Task: estimate the r2SCAN with HSE06 band edges result for Al_Ti in Ti3Zn2O8 (No. 212) (remark: further charges may be stable).
Answer: charge-state transition level (0/-1) referenced to the VBM 1.10 eV and charge-state transition level (0/-1) under the CBM 3.31 eV